{"formula": "triclinic ZrBrCl4", "sg": "P-1, No. 2", "xc": "DFT (r2SCAN)", "remark": "or more", "maximum eigenvalue of the hole effective-mass tensor [m₀]": 50}